We ran r²SCAN on MgBeGa (space group Pnma) and found that its average volume per atom is 14.9 Å3/atom.

We ran r²SCAN on Zr₆GeSi (space group Amm2) (remark: the magnetic order is undecided) and found that its maximum on-site magnetic moment is 0.10 Bohr magnetons, its saturation magnetization is 0.05 T and its abs((N_↑ − N_↓)/(N_↑ + N_↓)) at E_F is 8 %.

We ran r²SCAN on Ti₅InO₄Te₂ (space group P4/mmm) and found that its area-averaged γ of the equilibrium crystal shape (ECS) is 0.31 J/m^2, its surface area fraction of the dominant form on the equilibrium crystal shape is 74 %, its ECS flatness is 5.8, its crystal elongation from the Wulff construction is 1, its sphericity Ψ of the equilibrium particle shape is 0.58 and its formation energy of a 5-nanometer particle is -1.961 eV per atom.

When Zr₂LiN₃ (space group R3m) is calculated with r²SCAN, the theoretical band gap is 2.37 eV.